First-principles data

orthorhombic TaSiCSn (space group Pmm2, no. 25), -1.5% uniaxial strain along [001], other dimensions held by PBE (remark: doubtful) -> Fermi velocity averaged over the Fermi surface 3.040 10⁵ m/s
B2 MnPd by r2SCAN (remark: not the ground state; doubtful) -> Fermi velocity averaged over the Fermi surface 5.421 10⁵ m/s
Zr2SiGe (space group Pmmm) by PW91 (remark: doubtful) -> Fermi velocity averaged over the Fermi surface 3.928 10⁵ m/s
orthorhombic CaCuOS (space group Pmmm, no. 47) by PBE -> Fermi velocity averaged over the Fermi surface 5.862 10⁵ m/s
AgCuAuSn (space group F-43m) by PBEsol -> Fermi velocity averaged over the Fermi surface 11.03 10⁵ m/s
orthorhombic NiAg₃ (space group Pmm2, no. 25) by PBE (remark: doubtful) -> Fermi velocity averaged over the Fermi surface 4.275 10⁵ m/s
orthorhombic InSb (space group Pmmn, no. 59), -2.25% uniaxial strain along [100] by PBE (remark: doubtful) -> Fermi velocity averaged over the Fermi surface 10.28 10⁵ m/s
CoNiCuIn (space group F-43m) by r2SCAN -> Fermi velocity averaged over the Fermi surface 2.541 10⁵ m/s
cubic MnCoAlSi (space group F-43m, no. 216), -0.75% uniaxial strain along [111] by PBE -> Fermi velocity averaged over the Fermi surface 3.098 10⁵ m/s, E_strain 0.604 meV per atom, axial stress under uniaxial loading (tensile positive) -2.388 GPa
tetragonal MoVN₂ (space group P4/mmm, no. 123), at 20 GPa by r2SCAN -> Fermi velocity averaged over the Fermi surface 4.845 10⁵ m/s
tetragonal LaReZn₂ (space group P4/mmm, no. 123) by PBEsol -> Fermi velocity averaged over the Fermi surface 3.161 10⁵ m/s
orthorhombic ordered HfSi₀.₅Ge₀.₅ (space group Pmmm, no. 47) by PBE (remark: doubtful) -> Fermi velocity averaged over the Fermi surface 4.397 10⁵ m/s